r²SCAN predicts that an In atom (bonded to 5 O; 3.79 Å from the defect) at an O vacancy (charge 0; the missing O was bonded to 3 In; nearest metals In at 1.7 Å, In at 1.8 Å, In at 2.1 Å, In at 3.5 Å and In at 3.8 Å) in amorphous In-Zn-O with In:Zn = 5:1 (remark: such values missed their lab check, which had only other elements; a learned potential made the glass; it may ionize in a larger cell) has a ¹¹⁵In quadrupole coupling C_Q (eQV_zz/h) of 238 MHz and an EFG tensor asymmetry of 0.25. LAK on r2SCAN geometries gives an In atom (bonded to 6 O; 2.71 Å from the defect) at interstitial H (charge +1; as a hydroxyl; nearest metals In at 2.6 Å, In at 2.7 Å, In at 2.7 Å, Zn at 2.8 Å and In at 2.9 Å) in amorphous In-Zn-O with In:Zn = 2:1 (remark: such values missed their lab check, which had only other elements; a learned potential made the glass; includes a lasting rearrangement of the glass) a ¹¹⁵In quadrupole coupling C_Q (eQV_zz/h) of 97 MHz. r2SCAN with semicore states predicts that an In atom (bonded to 5 O at 2.09 to 2.24 Å) in amorphous 2:3:1 indium-gallium-zinc oxide (melt-quench model no. 8, without defects) (remark: such values missed their lab check, which had only other elements; a learned potential made the glass) has a ¹¹⁵In quadrupole coupling C_Q (eQV_zz/h) of 196 MHz. LAK on r2SCAN geometries gives an In atom (bonded to 5 O; 3.69 Å from the defect) at an O vacancy (charge 0; the missing O was bonded to 4 In; nearest metals In at 1.5 Å, In at 2.2 Å, In at 2.2 Å, In at 2.5 Å and In at 3.7 Å) in amorphous In-Ga-O with In:Ga = 3:1 (remark: such values missed their lab check, which had only other elements; a learned potential made the glass; the sign means little, as η is near 1) a ¹¹⁵In quadrupole coupling C_Q (eQV_zz/h) of 272 MHz.